formula	system	functional	remark	result
amorphous mixed oxide of indium, gallium and zinc in the atomic proportions 5:1:3	Zn atom (bonded to 4 O at 1.90 to 2.26 Å), non-defective cell, melt-quench realization 5	r²SCAN	such values missed their lab check; a learned potential made the glass	⁶⁷Zn quadrupolar coupling constant C_Q 37.4 MHz; EFG asymmetry parameter η 0.10
amorphous In-Zn oxide (In:Zn = 1:3)	Zn atom (bonded to 4 O at 1.95 to 2.01 Å), defect-free, quenched sample 7	r²SCAN	such values missed their lab check; a learned potential made the glass; the sign means little, as η is near 1	⁶⁷Zn quadrupolar coupling constant C_Q -12.1 MHz; EFG asymmetry parameter η 0.99
amorphous indium zinc oxide with an atomic In:Zn ratio of 1:5	Zn atom (bonded to 4 O; 3.70 Å from the defect) at interstitial H (charge -1; as a hydroxyl; nearest metals Zn at 2.5 Å, Zn at 2.5 Å, Zn at 2.6 Å, Zn at 2.7 Å and In at 2.9 Å)	r²SCAN	such values missed their lab check; a learned potential made the glass; it may ionize in a larger cell; metals trap two of the electrons, and in HSE06 such forms are almost never as stable as charge +1; includes a lasting rearrangement of the glass	⁶⁷Zn quadrupolar coupling constant C_Q -23.2 MHz; EFG asymmetry parameter η 0.53
amorphous mixed oxide of indium, gallium and zinc in the atomic proportions 1:3:6	Zn atom (bonded to 4 O; 3.50 Å from the defect) at interstitial H (charge -1; as a hydroxyl; nearest metals Zn at 2.4 Å, Ga at 2.4 Å, Zn at 2.5 Å, Zn at 2.6 Å and Ga at 2.6 Å)	HSE06 on r2SCAN geometries	such values missed their lab check; a learned potential made the glass; metals trap two of the electrons, and in HSE06 such forms are almost never as stable as charge +1; includes a lasting rearrangement of the glass	⁶⁷Zn quadrupolar coupling constant C_Q 34.2 MHz
amorphous gallium zinc oxide with an atomic Ga:Zn ratio of 1:5	Zn atom (neighbours O at 1.83, 1.95 and 1.95 Å; nearest metal Zn at 2.76 Å; 3.89 Å from the defect) at an O vacancy (charge +2; the missing O was bonded to 2 Ga and 1 Zn; nearest metals Zn at 2.3 Å, Ga at 2.9 Å, Ga at 2.9 Å, Zn at 3.0 Å and Zn at 3.2 Å)	LAK on r2SCAN geometries	such values missed their lab check; a learned potential made the glass; includes a lasting rearrangement of the glass	⁶⁷Zn quadrupolar coupling constant C_Q 52.9 MHz; EFG asymmetry parameter η 0.53
amorphous Ga-Zn oxide (Ga:Zn = 1:1)	Zn atom (with a share of the trapped electrons; neighbours O at 1.97, 2.03 and 2.09 Å; nearest metal Ga at 2.43 Å; 1.87 Å from the defect) at an O vacancy with one H 2.8 Å away (charge -1; as H on metal; the missing O was bonded to 2 Ga and 1 Zn; the metals nearest to the vacant site are Ga at 1.5 Å, Zn at 1.9 Å, Ga at 2.1 Å, Zn at 3.3 Å and Ga at 3.4 Å)	HSE06 on r2SCAN geometries	such values missed their lab check; a learned potential made the glass; metals trap two of the electrons	⁶⁷Zn quadrupolar coupling constant C_Q -22.8 MHz; EFG asymmetry parameter η 0.80
amorphous indium zinc oxide with an atomic In:Zn ratio of 1:2	Zn atom (bonded to 4 O; 3.78 Å from the defect) at an O vacancy holding two H (charge 0; as two H on metals; the missing O was bonded to 1 In and 3 Zn; nearest metals Zn at 1.9 Å, Zn at 2.0 Å, In at 2.1 Å, Zn at 2.7 Å and Zn at 2.9 Å)	LAK on r2SCAN geometries	such values missed their lab check; a learned potential made the glass	⁶⁷Zn quadrupolar coupling constant C_Q 22.1 MHz
amorphous Ga-Zn oxide (Ga:Zn = 1:2)	Zn atom (bonded to 5 O; to 4 O without the defect; 2.69 Å from the defect) at interstitial H (charge -1; as a hydroxyl; nearest metals Ga at 2.3 Å, Zn at 2.4 Å, Zn at 2.6 Å, Zn at 2.7 Å and Zn at 3.0 Å)	HSE06 on r2SCAN geometries	such values missed their lab check; a learned potential made the glass; metals trap two of the electrons, and in HSE06 such forms are almost never as stable as charge +1; includes a lasting rearrangement of the glass	⁶⁷Zn quadrupolar coupling constant C_Q -14.0 MHz